Crystal	Symmetry	Method	Remark	Result	lab value
Pt<sub>3</sub>NiB<sub>2</sub>	No. 6	r²SCAN	-	CIE 1976 lightness 73; a* value 0.00; colour coordinate b* 1; C* (CIELAB color) 1	-
Mn<sub>2</sub>HgK<sub>3</sub>Cl<sub>9</sub>	No. 164	r2SCAN+U+rVV10	-	mean Mn spin magnetic moment including the spin polarization it induces 5 μB	-
Sc<sub>4</sub>CSeS<sub>2</sub>	No. 10	r²SCAN	metallic, and in good metals electrons carry most of the heat	electron thermal conductivity k<sub>e</sub> at room temperature (WF law) 21 W m-1 K-1; bulk/shear modulus ratio 1.42; longitudinal sound velocity 7.22 km/s; transverse sound velocity 4.35 km/s; average acoustic velocity 4.81 km/s; characteristic Debye temperature Θ 555 K; minimum lattice thermal conductivity 1.3 W m-1 K-1	-
Mo<sub>2</sub>CeSbO<sub>9</sub>	No. 15	r2SCAN+U	-	elastic constant C<sub>11</sub> 106 GPa; elastic constant C<sub>12</sub> 33.3 GPa; elastic constant C<sub>13</sub> 26.7 GPa; elastic constant C<sub>22</sub> 60.0 GPa; elastic constant C<sub>23</sub> 31.6 GPa; elastic constant C<sub>33</sub> 58.5 GPa	-
10H-SiC	No. 156	r²SCAN	-	band gap pressure coefficient 0.4 meV/GPa; theoretical ∂E<sub>g</sub>/∂(ln V) -0.09 eV; theoretical hydrostatic deformation potential of the lowest direct gap (dE/d ln V) -0.33 eV; K 228 GPa	SiC (3C, F-43m): pressure slope of the gap -3.4 meV/GPa (reanalysed experimental data, absorption edge); SiC (β (cubic), F-43m): bulk modulus 224 GPa
C<sub>10</sub>H<sub>11</sub>NO<sub>8</sub>Zn	No. 4	r2SCAN+rVV10	-	hole band mass in a direction inclined at 2° to [100] 2.0 m_e; hole effective mass along b 9.8 m_e; valence-band hole effective mass at an angle of 2° to the reciprocal axis c* 27 m_e	-
Sr3Ag4In7	C2/m	r²SCAN	-	average volume per atom 25.5 Å³ per atom	-
Al<sub>2</sub>GaZn	No. 194	r²SCAN	-	worst-axis ρ<sub>0λ</sub> 7.71 ×10⁻¹⁶ Ω m²	-
Zn<sub>5</sub>Cu<sub>4</sub>Ti	No. 123	r²SCAN	-	formation energy per atom -0.14 eV atom⁻¹	-
TiLiSi<sub>2</sub>O<sub>6</sub> clinopyroxene	No. 15	r2SCAN+U	-	average Li Bader charge 0.92 e; average Ti Bader charge 2.11 e; average Si Bader charge 3.34 e; average O Bader charge -1.62 e	-
Ag2CuGeS4	I-4	r²SCAN	-	worst-axis ρ<sub>0λ</sub> 30.1 ×10⁻¹⁶ Ω m²	-
C<sub>6</sub>H<sub>12</sub>MnN<sub>8</sub>O<sub>2</sub>	No. 15	r2SCAN+rVV10	-	formation energy per atom -0.20 eV atom⁻¹	-